Computed values

Task: estimate the r²SCAN+rVV10 result for the band of the umbrella of CH3 bonded to N (2 modes per cell) at the reacting site after the step O-Hf(C5H5)(NMe2)2* → O-HfH(C5H5)(NMe2)* + MeN=CH2 (earlier: HfCp(NMe2)3 binds at O-H and loses NMe2 as HNMe2) on α-cristobalite SiO2(101) with 4.9 single silanols per nm² (1.6 nm² cell) (remark: not checked against measurements; the product may have lower forms).
Answer: infrared intensity I_⊥ (per cell, field perpendicular to the surface plane) 0.7 km/mol

Task: estimate the PBEsol result for the band of the antisymmetric C-H stretch of CH2 bonded to C and Si (mixed with the antisymmetric C-H stretch of CH2 bonded to two C; one mode per cell) at the reacting site after the step Si-H* + Si(nPr)Cl3 → Si-Si(nPr)Cl2* + HCl on Si(100)-(2×1)-H phase with all dimers doubly occupied as H–Si–Si–H (slab model with a cell area of 1.2 nm²) (remark: not checked against measurements; the product may have lower forms).
Answer: infrared intensity I_⊥ (per cell, field perpendicular to the surface plane) 0.6 km/mol

Q: What does r²SCAN+rVV10 give for the band of the bend of OH bonded to two Hf (the 3rd highest in wavenumber of 5 such; one mode per cell) at the reacting site before the step O-H* + O-HfCl3* → (O)2HfCl2* + HCl (earlier: HfCl4 binds at O-H and loses Cl as HCl) on hydroxylated monoclinic HfO2(-111), with 2.3 terminal OH and 2.3 bridging OH per nm² (1.3 nm² cell) (remark: not checked against measurements)?
A: The infrared intensity I_⊥ (per cell, field perpendicular to the surface plane) is 73 km/mol.

Task: estimate the r²SCAN+rVV10 result for the band of the bend of NH bonded to two Si (mixed with the umbrella of CH3 bonded to Si; one mode per cell) at the reacting site after the step N-H* + SiMe3(NMe2) → N-SiMe2(NMe2)* + CH4 on β-Si3N4(0001) with 6.0 NH2 and 6.0 NH per nm² (1.5 nm² cell) (remark: not checked against measurements; the product may have lower forms).
Answer: infrared intensity I_⊥ (per cell, field perpendicular to the surface plane) 46 km/mol

Task: estimate the rev-vdW-DF2 result for the band of the bend of H bonded to two Ge (mixed with the bend of GeH bonded to two Ge; the higher in wavenumber of 2 such; one mode per cell) at the reacting site after the step H* + H* → H2(g) (with both atoms from the first of two neighbouring top atoms that aren't dimerised (GeH-H and GeH-H); each site atom also has an outer H) on Ge(001)(2×1)-H (slab model with a cell area of 2.6 nm²) (remark: not checked against measurements; the product may have lower forms).
Answer: infrared intensity I_⊥ (per cell, field perpendicular to the surface plane) 2.1 km/mol